DFT results

Compound	System	Theory	Remark	Result
freestanding (112)-oriented tetragonal Hf₀.₅Zr₀.₅O₂ (P42/nmc) thin film with a thickness of 8 cation layers	Miller indices referred to a 3.6 × 3.6 × 5.2 Å cell, alternating Hf and Zr planes, 2 O each replaced by 2 F per surface per 37 Å² cell	r2SCAN+rVV10	not checked against measurements	mean interplanar spacing of cation planes 1 and 2 over both film surfaces, indexed from each surface inwards 1.717 Å; mean interplanar spacing of cation planes 2 and 3 over both film surfaces, indexed from each surface inwards 1.918 Å; mean interplanar spacing of cation planes 3 and 4 over both film surfaces, indexed from each surface inwards 1.794 Å; mean interplanar spacing of cation planes 4 and 5 over both film surfaces, indexed from each surface inwards 1.861 Å
freestanding (001)-oriented tetragonal ZrO₂ (P42/nmc) thin film with a thickness of 3 cation layers	indexing cell: 3.6 × 3.6 × 5.2 Å, adsorbates: none	r2SCAN+rVV10	not checked against measurements	mean interplanar spacing of cation planes 1 and 2 over both film surfaces, indexed from each surface inwards 2.657 Å